First-principles data

With r²SCAN, we obtain for a (100) film of TiIrAu (about 13 Å thick (on the ordered crystal's own axes), with Ag for the outermost Au) a work function φ of 4.50 eV.
Calculations on the Al2GaNi4Y(11-20) surface in R-3m, No. 166 (10.0 Å thin film) with r²SCAN yield a surface energy per unit area of 1.71 J/m^2.
Calculations on the AgRh2Sr6(11-20) surface in P-31m, No. 162 (14.7 Å thin film) with BEEF-vdW yield a work function φ of 2.61 eV.
Calculations on tellurium on the sulfur site (next to 3 Zr) in a sheet of HfS8Zr3 (1 of 24 replaced) with GGA-PBEsol yield an electron affinity (EA) of 5.34 eV.
Calculations on cadmium on the indium site in In2P2Ra in P6_3/mmc, No. 194 (1 of 12 replaced) with GGA-PBEsol (remark: doubtful) yield a ΔE_sub of 0.62 eV.
Calculations on Al2As3Ga3P2 in Cm, No. 8 with PET-OMAD-S+D3(BJ) (machine-learned potential) yield a polycrystalline longitudinal sound velocity of 5.465 km s⁻¹, a shear sound speed (polycrystalline) of 3.025 km s⁻¹ and an elastic-constant Debye temperature T_D of 363.1 K.
With r²SCAN, we obtain for a (100) film of SrPdAl3 (about 13 Å thick, with Sn for the outermost Al) a work function φ of 3.87 eV.
With r²SCAN, we obtain for the ErGeSn(001) surface in Cmcm, No. 63 (4.0 Å thin film) a work function φ of 3.65 eV.
With r²SCAN, we obtain for the AmP(110) surface in Fm-3m, No. 225 (6.0 Å thin film) a surface energy per unit area of 1.33 J/m^2.
With GGA-PBEsol, we obtain for Co4NiCu2 in C2/m a crystal density of 9.374 g/cm³, an average nearest-neighbor distance of 2.414 Å, an a-axis length of 10.80 Å, a lattice parameter b of 2.464 Å, a c lattice constant of 6.069 Å and a conventional unit-cell parameter β of 112.4 °.
Calculations on the (100) surface of IrCo5Ni in I4mm (5.1 Å film) with GGA-PBEsol yield an average nearest-neighbor distance of 2.365 Å.
Calculations on substitutional arsenic in alpha-Ti (1 of 36 replaced) with HSE yield a near-Fermi-level density of states (DOS, window half-width ≈ 0.4 eV) of 0.695 states/eV per atom.
Calculations on a neutral platinum vacancy (site 2 of 3) in Pt5W in Cmmm, No. 65 (supercell of 36 atoms) with MS0 yield a near-Fermi-level density of states (DOS, window half-width ≈ 0.4 eV) of 0.832 states/eV per atom.
Calculations on a neutral gold vacancy in Au3BaBi3 in P6_3/m, No. 176 (28-site supercell, all Δμ = 0 relative to the elemental phases) with r²SCAN yield a ΔE_f of 0.59 eV.
Calculations on manganese on the cadmium site in stannite CdCu2GeTe4 (1 of 5 replaced) with GGA-PBEsol (remark: doubtful: the moment doesn't fit the electron count, so bands are partly filled on this k-mesh) yield a theoretical energy of the lowest unoccupied state relative to the highest occupied state of 0.000 eV.
Calculations on neutral antisite copper on the zirconium sublattice in CuNiZr4 in P4/mcc, No. 124 (24-site supercell, all Δμ = 0 relative to the elemental phases) with GGA-PBEsol yield a ΔE_f of 0.75 eV.
Calculations on Zr substituting for Sr in cubic SrTiO3 in Pm-3m (12.5% Zr) with HSE (remark: doubtful: the cells may differ in a second way, such as a distortion that only some of them made, so their differences needn't come from the stated change) yield a theoretical maximum bandgap in the neighbourhood of the Fermi energy of 3.233 eV, a theoretical energy of the lowest unoccupied state relative to the highest occupied state of 0.000 eV, a total magnetic moment per cell of 2 μ_B and a largest local magnetic moment (spin contribution) of 0.413 μ_B. Experimentally, undoped SrTiO3 (cubic perovskite, Pm-3m) has a band gap of 3.3 eV (indirect, approximate).
Calculations on CuIn5 in I4/mcm, No. 140 with PET-OMat-S (machine-learned potential) yield a lowest zone-centre optic mode frequency (negative when imaginary) of 35.21 cm^-1.
Calculations on a two-dimensional crystal of Ge4Se5Sn4Te3 in Pm, No. 6 (1L) with MS1 (remark: doubtful) yield a VBM depth below vacuum of 4.13 eV.
Calculations on Ge substituting for As in In4NPAs2 in P-42m (1 in 8) with GGA-PBEsol yield a near-Fermi-level density of states (DOS, window half-width ≈ 0.4 eV) of 0.193 states/eV per atom.
Calculations on the O4TaTi(010) surface in P2_1/c, No. 14 (9.4 Å thin film) with HSE yield a theoretical E_g of 1.73 eV.
With r2SCAN+rVV10, we obtain for the (110) surface of CrGeO4 in I41md (8.8 Å film) a near-Fermi-level density of states (DOS, window half-width ≈ 0.2 eV) of 0.282 states/eV per atom, a spin polarization around the Fermi energy of 100 % and a largest local magnetic moment (spin contribution) of 2.133 μ_B.
With HSE, we obtain for tin on the antimony site in Pd3Pt4Sb in C2/m, No. 12 (1 of 4 replaced) (remark: doubtful: the k-mesh, or the interpolation on it, may be too coarse) a near-Fermi-level density of states (DOS, window half-width ≈ 0.4 eV) of 0.682 states/eV per atom.
With PET-MAD-S 1.6 (machine-learned potential), we obtain for magnesium on the palladium site in MoSi2-type PdTi2 (1 of 9 replaced) a ΔE_sub of 1.84 eV.